According to r2SCAN, FeNi8Ga3 (Immm) has a magnetic moment per atom of 0.00 μ_B/atom.

At the r2SCAN level, niobium oxide phosphate (Pca21) shows a magnetic moment per atom of 0.00 μ_B/atom.

At the r2SCAN level, O6OsPb2 (Fm-3m) shows a magnetic moment per atom of 0.00 μ_B/atom.

At the r2SCAN level, lanthanum tungsten nitride (R3c) shows a magnetic moment per atom of 0.00 μ_B/atom.

At the r2SCAN level, Pt9Rh7Ta4 (P4/mmm) (remark: the magnetic order is undecided) shows a magnetic moment per atom of 0.02 μ_B/atom.

According to r2SCAN+rVV10, CF2O4S (Cmm2) has a magnetic moment per atom of 0.00 μ_B/atom.

According to r2SCAN+U+rVV10, nickel(II) chromate (R-3) has a magnetic moment per atom of 0.00 μ_B/atom.

According to r2SCAN+rVV10, Mo2NbRbSe6 (P-62m) has a magnetic moment per atom of 0.00 μ_B/atom.

According to r2SCAN, Ag5Pd4 (I4/mmm) has a magnetic moment per atom of 0.00 μ_B/atom.

At the rev-vdW-DF2 level, Mo3Ta4TeTi (P4/nmm) shows a magnetic moment per atom of 0.00 μ_B/atom.

At the r2SCAN level, ScAlO3 (C2/m) shows a magnetic moment per atom of 0.00 μ_B/atom.

According to r2SCAN, Cs2Zn3Te2S2 (Ima2) has a magnetic moment per atom of 0.00 μ_B/atom.

According to r2SCAN+rVV10, O19Se10 (Pmc21) has a magnetic moment per atom of 0.00 μ_B/atom.

According to r2SCAN, Mn8Ir9Au5Al4 (Cmmm) has a magnetic moment per atom of 0.00 μ_B/atom.

At the r2SCAN level, Ge15Mo2Sb2Si15Sn30 (P1) shows a magnetic moment per atom of 0.00 μ_B/atom.

According to r2SCAN, C2N3Ti4V (Immm) has a magnetic moment per atom of 0.00 μ_B/atom.

According to r2SCAN+rVV10, N2RbTa (P4/nmm) has a magnetic moment per atom of 0.00 μ_B/atom.

At the r2SCAN level, O48Sn15TaTcZr7 (P1) (remark: the magnetic order is undecided) shows a magnetic moment per atom of 0.06 μ_B/atom.

At the HSE06 level, ordered In0.2Ga0.8Sb (Cmc21) shows a magnetic moment per atom of 0.00 μ_B/atom.

According to r2SCAN, Al2C4HfSc2 (R-3m) has a magnetic moment per atom of 0.00 μ_B/atom.

At the r2SCAN level, Ba3PO4N (P21/c) shows a magnetic moment per atom of 0.00 μ_B/atom.

According to SCAN, Na8OS3 (I4/mmm) has a magnetic moment per atom of 0.00 μ_B/atom.

At the r2SCAN level, B24CeCo35GaY11 (Amm2) (remark: the magnetic order is undecided) shows a magnetic moment per atom of 0.01 μ_B/atom.

At the r2SCAN+rVV10 level, As5Au2CsGe2La8Te2 (R-3m) shows a magnetic moment per atom of 0.00 μ_B/atom.

At the r2SCAN level, Ti25N26 (R-3m) shows a magnetic moment per atom of 0.00 μ_B/atom.

At the rev-vdW-DF2 level, Rb4SeS (P4/mmm) shows a magnetic moment per atom of 0.00 μ_B/atom.

According to HSE06+D3, Al2CsSbTe2 (P-4m2) has a magnetic moment per atom of 0.00 μ_B/atom.

At the r2SCANh level, Mg23AuW7ReO48 (P1) shows a magnetic moment per atom of 0.00 μ_B/atom.

At the r2SCAN level, tricalcium diphosphide (C2/m) shows a magnetic moment per atom of 0.00 μ_B/atom.

At the r2SCAN+D4 level, C32H34BO4N (P1) shows a magnetic moment per atom of 0.00 μ_B/atom.

At the r2SCAN level, Na2CaHfTe4 (P2/m) shows a magnetic moment per atom of 0.00 μ_B/atom.

At the r2SCAN level, Zr3TiO8 (Ia-3) shows a magnetic moment per atom of 0.00 μ_B/atom.